Formula, System, Method, Remark, Isotropic hyperfine parameter a for zirconium-91 [MHz]
monoclinic ZrO2, "chlorine substitutional on oxygen (ClO), charge 0, spin 1/2, on the O site with 3 Zr at a mean 2.09 Å, about C1 symmetry, nucleus: Zr with 6 O at 2.10 to 2.27 Å and 1 Cl at 2.44 Å, with the most spin", r2SCAN on HSE06 geometries, "hardly checked against measurements for such a metal; much of the isotropic part may be the PAW potential's error; the isotropic part is numerically unsure by about 3 MHz; the orbital term is left out, and may be large; the isotropic part lacks core polarization; in a test radical the isotropic part was over 25% off the all-electron value", 48.9